bare Rh(111), C atom (in CO; bonded to O, and to 3 Rh of the surface; one of 2 alike) of reacted W(CO)6 (split into C4O4W (on Rh) and 2 × CO (on Rh)), coverage 1.01 per nm² by r2SCAN on r2SCAN+rVV10 geometries (remark: other products may be lower) => initial-state Bader charge of C (no core hole) 0.77 e, Bader atomic charge q(C) in the core-hole final state, hole charge counted 0.07 e, adsorbate Bader electron gain in the core-hole state (overstates charge transfer) 1.16, spread of the C 1s initial-state shifts across like atoms (highest minus lowest) 0.07 eV
gaseous RuH(OSi(NH2)3)(chd)(CO)2, chd: 1,3-cyclohexadiene by ωB97X-D3(BJ) => magnitude of the dipole moment 3.56 D
amorphous Ta2O5 with 4.7 OH per nm², reaction O-H* + Hf(NMe2)4 → O-Hf(NMe2)3* + HNMe2 (Hf(NMe2)4 = tetrakis(dimethylamido)hafnium) at a full inhibitor layer of acetylacetone (enol) (bound by Hacac + OH* → C5H7O2* + H2O; 3.1 per nm²), less one molecule per cell,, 1.27 nm² cell, gas at 10 Pa by transition-state theory on rev-vdW-DF2//r2SCAN+rVV10 (remark: not checked against measurements; one patch of a glass that a learned potential made; other bonds change too; the slab has a lower form; with estimated vibrations) => log10(net TOF / s⁻¹) at 150 °C, without competing reactions 4.1, log10(net TOF / s⁻¹) at 250 °C, without competing reactions 4.1, log10(net TOF / s⁻¹) at 350 °C, without competing reactions 4.0
carbon–cadmium neutral-atom pair in isolation, lowest unrestricted SCF solution located by scalar-relativistic r2SCAN => net number of unpaired spins at a separation of 1 Å 2, net number of unpaired spins at a separation of 1.1 Å 2, net number of unpaired spins at a separation of 1.2 Å 2, net number of unpaired spins at a separation of 1.3 Å 2, net number of unpaired spins at a separation of 1.4 Å 2, net number of unpaired spins at a separation of 1.5 Å 2
amorphous In-Ga-O with In:Ga = 1:2, Ga atom (bonded to 5 O; to 4 O without the defect; 3.67 Å from the defect) at an O vacancy holding one H (charge +1; as H on metal; the missing O was bonded to 1 In and 3 Ga; nearest metals Ga at 2.1 Å, Ga at 2.1 Å, In at 2.2 Å, Ga at 2.4 Å and Ga at 3.2 Å) by DFT (r2SCAN) (remark: such values missed their lab check; a learned potential made the glass; the sign means little, as η is near 1) => quadrupole interaction constant C_Q of the ⁷¹Ga nucleus 15.0 MHz, quadrupolar asymmetry parameter ηQ 0.98
amorphous Al2O3 with 7.2 OH per nm², C atom (bonded to 3 H and Si; C-Si 1.88 Å) of intact adsorbed SiMe2(NMe2)2, coverage 0.90 per nm² by r2SCAN ΔSCF on r2SCAN+rVV10 geometries (remark: its lab check passed, but had no case like this; one small patch, and a learned potential made the glass; the surface is metastable, as it has a lower form) => C 1s XPS peak position on a binding-energy scale zeroed at the adsorbate-free surface's vacuum level and calibrated with one measured line 290.22 eV
missing N atom near the interface of a Si4O5N2 film on Si(001), 1.9 Å from interface 2 in a-Si4O5N2, coordinated by 3 Si by hybrid DFT (HSE06) (remark: one site in one model) => total spin magnetic moment (q = -1) 0.00 Bohr magnetons, shortest Si-Si distance across the vacancy in charge state -1 2.30 Å
wurtzite AlN with a B cation site fraction of 8.33% and every dopant column along c fully occupied, Al44B4N48 cell at its equilibrium lattice parameters by DFT (PBEsol) (remark: not checked against measurements) => a-axis length 3.071 Å, lattice parameter c 4.905 Å
H interstitial near the amorphous HfO2/amorphous InGaZnO4 interface, distance to interface 1 = 6.8 Å, in a-InGaZnO4, CN(O) = 1 at q = +1, CN(O) = 1 at q = -1 by hybrid DFT (HSE06) (remark: one site in one model; the H stays a proton, with its electrons on the stack's own atoms) => total spin magnetic moment (q = -1) 0.00 Bohr magnetons, nearest-neighbour distance of the H atom (H–O), q = -1 0.977 Å, partial charge of the hydrogen atom from intrinsic atomic orbitals, charge state -1 0.31 e
monoclinic HfO2, Rh interstitial defect, charge +3, atom: Rh with 6 O at 2.01 to 2.16 Å and 2 Hf at 2.59 Å, part of the defect by HSE06 ΔSCF on r2SCAN geometries (remark: such values missed their lab check, which had only other elements) => Rh 3d BE shift referenced to the rhodium-on-hafnium defect with charge -1 1.80 eV
aqueous cleavage of the Si-O bond of SiH3-OSiH3 (a cluster model of hydrogen silsesquioxane) by water (helped by H3PO4), 3 additional explicit water molecules, 1 M etchant, direct pathway without adduct formation by LC-ωPBE-D3(BJ)/SMD//B3LYP-D4 (remark: this method missed its lab check) => Gibbs energy change ΔG for forming the prereaction complex from the separated reactants at 25 °C 28.1 kJ/mol, Gibbs free energy of the transition state (Si–O formation, Si–O cleavage and 3 H transfers) relative to the separated reactants at 25 °C 71.3 kJ/mol, Gibbs free energy change from the separated reactants to the product complex at 25 °C 33.6 kJ/mol
adsorbed COOH on the iridium (111) surface already bearing 1.9 methylcyclopentadienyl groups per square nanometer, surface cell area 1.61 nm² by rev-vdW-DF2 => adsorbate net charge from Bader charge analysis -0.34 e, adsorbate-induced work function change 0.07 eV, maximum harmonic vibrational wavenumber of the adsorbate 3525 1/cm
reaction Mo(cyclo[CCHCHCHCH])CpCl2* → MoCpCl2* + cyclo[CCHCHCHCH]* on Mo(110) by r2SCAN+rVV10//rev-vdW-DF2 (remark: the same calculation in rev-vdW-DF2 missed its lab check) => ETS − EIS, with the adsorbed reactant as initial state 1.01 eV
bare Cu(111) surface, reaction SiMe2(tBu)(NMe2) → SiMe2(tBu)* + NMe2* (SiMe2(tBu)(NMe2) = (tert-butyl)(dimethylamino)dimethylsilane), 0.88 nm² supercell by rev-vdW-DF2//r2SCAN+rVV10 (remark: r2SCAN+rVV10 missed its lab check on barriers) => activation barrier relative to the adsorbed state 2.10 eV, apparent activation energy relative to the separated reactants 1.42 eV
reaction BH3(g) + e⁻ → BH2⁻(g) + H(g) by r2SCAN-D4//ωB97X-D3(BJ) (remark: not checked against measurements; a ground state's spin is unsure) => thermodynamic threshold (T = 0 K) 3.80 eV
1,3-butadiene adsorbed on α-cristobalite SiO2(101) with 4.9 single silanols per nm², coverage 0.61 per nm², intact by r2SCAN+rVV10 => surface distortion energy 0.09 eV, ΔE_def of the adsorbate 0.00 eV, interaction energy (E_int) of the distorted fragments, adsorbate and surface -0.57 eV, adsorption energy contribution from nonlocal vdW correlation -0.20 eV